Computed values

Within HSE06, SnSi3(100) [No. 59] (10.1 Å film with H-terminated surfaces) is found to have a VBM depth below vacuum of 5.02 eV.
Within MACE-MPA-0 (machine-learned potential), PdNiAu2Sn6(010) [No. 14] (film thickness 9.6 Å) is found to have a surface energy γ of 0.51 J/m^2.